Computed values

TASK gives CdHgZn$_{2}$S$_{4}$ (No. 111) (applied [110]–[001] shear of +3.6%) a calculated smallest direct gap of 2.184 eV.

LDA predicts that Al$_{2}$SiTe (No. 122) has an elastic constant C13 of 44.76 GPa, an elastic constant C33 of 90.43 GPa, an elastic constant C44 of 38.42 GPa, a Poisson's ratio (Hill average) of 0.280, a longitudinal speed of sound in a polycrystal of 5.421 km/s and a transverse speed of sound in a polycrystal of 2.995 km/s.